First-principles data

formula	symmetry	method	field gradient Vzz (Ti) [×10²¹ V/m²]	field gradient's asymmetry (Ti)	quadrupole coupling size (Ti) [MHz]	highest NQR line (Ti) [MHz]	field gradient Vzz (Ni) [×10²¹ V/m²]	field gradient's asymmetry (Ni)
Ti2NiSb2	P63/mmc	DFT (r2SCAN)	-2.07	0.08	12.3	2.64	-3.22	0.03